Q: What does DFT (r2SCAN) give for tetragonal ZrAl2Si (space group I-4m2)?
A: The magnetic moment is 0.0 μB/atom.